Ho₃N₂Se in P6₃/mmc; isotropic Eliashberg theory in r2SCAN; isotropic Eliashberg Tc: 0.0 K
GdIrGe₂ in Immm; r²SCAN (remark: the magnetic order is undecided); maximum magnetic moment on an individual atom: 7.09 μB; Js: 0.00 T; unsigned degree of spin polarisation at EF: 0.00 %; lowest energy among non-FM spin configurations, referenced to FM: -7 meV per magnetic atom
HgWN₂ in P6₃/mmc; r²SCAN (remark: without scattering by electrons; metallic, and in good metals electrons carry most of the heat; the lattice part leaves out scattering by electrons, so may be too high); a-axis lattice thermal conductivity at room temperature (r2SCAN, phonon BTE): 75.66 W/(m K); κ_lat,b (300 K, BTE, r2SCAN): 75.66 W/(m K); c-axis lattice thermal conductivity at room temperature from the Boltzmann transport equation with r2SCAN: 35.42 W/(m K); mean κ_lat at room temperature with no phonon–isotope scattering (r2SCAN phonon BTE): 67.90 W/(m K); lattice contribution to the thermal conductivity at room temperature, maximized over direction (Boltzmann equation, r2SCAN functional): 75.66 W/(m K)
Y₃VO₆ in Ibca; r²SCAN; density: 5.00 g/cc; E_hull (compound itself excluded from the hull): 100 meV/atom; cohesive energy of the solid: 6.89 eV/atom
LaLuPt in P4/nmm; r2SCAN+D4; density: 10.65 g/cc; E_hull (compound itself excluded from the hull): 14 meV/atom; density of states at the Fermi level: 1.04 per eV per atom
CdTi₂O₅ in Cmcm; r²SCAN; heat of formation: -2.74 eV/atom
Sr4MnTi3O12 in Im-3m; r2SCAN+U; density: 5.26 g/cc; E_hull (compound itself excluded from the hull): 3 meV/atom
Mn2CoB2 in P4/mbm; r²SCAN; bulk elastic modulus: 221 GPa
Sr3V5O12 in Ia-3d; r2SCAN+U; density: 4.57 g/cc; E_hull (compound itself excluded from the hull): 32 meV/atom
Li₂SnSe₃ in Cc; HSE06; heat of formation: -0.94 eV/atom
Zr₂GaC MAX phase; r²SCAN; rms group velocity of electrons at the Fermi energy: 5.74 10⁵ m/s; unscreened plasma frequency along a: 4.62 eV; plasma frequency along the b axis: 4.62 eV; plasma frequency for light polarized along c: 1.85 eV
AgCd₂InS₄ in I4̄2m; PBEsol, with HSE06's band energies; μ(m*_DOS/m0)^(3/2) for electrons: 37 cm² V⁻¹ s⁻¹; electron mobility μn parallel to c (tetragonal, trigonal or hexagonal symmetry): 540 cm² V⁻¹ s⁻¹
2H-barium nickel trioxide, element: O, hole: whole; r2SCAN, with a whole hole; O K-edge E0 (first inflection, FCH): 528.8 eV; position of the first O K-edge XANES peak (full core hole): 529.2 eV; absorption cross-section at the first O K-edge peak with a full core hole: 1.497 Mb; position of the oxygen K-edge absorption maximum in the full core-hole (FCH) approximation: 529.2 eV
Rb₂Zn₃SiAs₄ in C222; r2SCAN+rVV10; net magnetization: 0.00 μB per atom
Ca3Sn2O7 in Cmc21; r2SCANh; calculated band-gap energy: 4.43 eV
NbTe₄Br in P1̄; HSE06; net magnetization: 0.00 μB per atom
SrAu₂O₄ in I4₁/a, temperature: 300; HSE06; c-axis κl at room temperature obtained by solving the BTE at the HSE06 level: 15.79 W/(m K)
spinel magnesium chromite, temperature: 300; Boltzmann equation in the hybrid HSE06; mean relative phonon linewidth at room temperature (BTE, HSE06): 0.40 %; ratio of coherences' conductivity κC to total lattice thermal conductivity at room temperature (Boltzmann equation, HSE06): 1.00 %
Th₅As₄Se in Immm; r²SCAN; bulk elastic modulus: 105 GPa
Li₄Sn₃V₅O₁₆ (100) in P1; r²SCAN; surface energy: 0.83 J/m²
CaZnTeSe in R3m; r2SCAN+rVV10; density: 4.08 g/cc; E_hull (compound itself excluded from the hull): 234 meV/atom; cohesive energy of the solid: 3.48 eV/atom
chalcopyrite BeSnAs2 in I-42d; strained cells' stresses (r2SCAN); longitudinal modulus used as AMSET input: 130 GPa
YbPSe3 in R-3; r2SCAN+rVV10; bulk elastic modulus: 25 GPa
BaGeS₃ in P2₁/c; Boltzmann equation in r2SCAN; coherence fraction κC/(κP + κC) at room temperature from r2SCAN BTE calculations: 21.52 %; ratio of the largest to the smallest principal lattice thermal conductivity at room temperature calculated with r2SCAN: 2.22; lattice thermal conductivity along the least conductive direction at room temperature (r2SCAN): 0.51 W/(m K); mean phonon Γ/ω (r2SCAN, 300 K): 3.7 %; isotropic average of the lattice thermal conductivity tensor at room temperature (Boltzmann transport, r2SCAN meta-GGA): 0.80 W/(m K)
Na₃Cu₂FeO₆ in C2/m; r2SCAN+U (remark: the magnetic order is undecided); net magnetization: 0.42 μB per atom
double perovskite cesium sodium indium chloride; r²SCAN; heat of formation: -1.98 eV/atom
L12 PdCu₃; r²SCAN; net transport spin polarization along the majority-spin direction: 0.00 %; minimum plasma frequency over all directions: 7.23 eV; ωp (maximum over directions): 7.23 eV; bulk resistivity times mean free path, ρ0λ: 8.2 10⁻¹⁶ Ω m²; resistivity × electron MFP, best axis: 8.2 10⁻¹⁶ Ω m²; resistivity times electron mean free path along the axis where the product is largest: 8.2 10⁻¹⁶ Ω m²
SrZnCl₄ (001) in I4₁/a; r²SCAN; IP: 7.92 eV
Tm₅URu₆ in Immm; r2SCAN, with independent particles; optical constant k of the film at 193 nm: 2.19; thin-film refractive index (n) at λ = 193 nm: 1.58; thickness needed to block 193 nm light to OD 3: 49 nm
Ca3RhC4 in C2/m; r²SCAN; net transport spin polarization along the majority-spin direction: 0.00 %; minimum plasma frequency over all directions: 2.13 eV; ωp (maximum over directions): 2.68 eV; bulk resistivity times mean free path, ρ0λ: 37.0 10⁻¹⁶ Ω m²; resistivity × electron MFP, best axis: 32.0 10⁻¹⁶ Ω m²; resistivity times electron mean free path along the axis where the product is largest: 52.6 10⁻¹⁶ Ω m²
Ga2SnTe in I-42d; r²SCAN; cell volume per atom: 29.9 Å3/atom
LaRhTeO₆ in P3̄1c, temperature: 300; Boltzmann equation in the hybrid HSE06; HSE06-BTE ⟨κl⟩ at room temperature: 9.21 W/(m K); smallest eigenvalue of κ_lat (HSE06, phonon BTE, T = 300 K): 6.78 W/(m K); lattice thermal conductivity anisotropy ratio κ_max/κ_min at room temperature (BTE, HSE06): 1.54; mean relative phonon linewidth at room temperature (BTE, HSE06): 0.79 %; ratio of coherences' conductivity κC to total lattice thermal conductivity at room temperature (Boltzmann equation, HSE06): 3.36 %